DFT results

underdense amorphous InGaZnO4 of density 5.53 g/cm³, O atom (bonded to 2 Ga and 1 Zn; 3.85 Å from the defect) at an O vacancy holding one H (charge +1; as H on metal; the missing O was bonded to 1 In, 1 Ga and 1 Zn; nearest metals Zn at 1.9 Å, In at 2.1 Å, Ga at 2.7 Å, Zn at 3.4 Å and Zn at 3.4 Å) by r2SCAN (remark: such values missed their lab check; a learned potential made the glass; includes a lasting rearrangement of the glass) => NQCC C_Q for ¹⁷O 5.23 MHz, electric-field-gradient (EFG) asymmetry η 0.53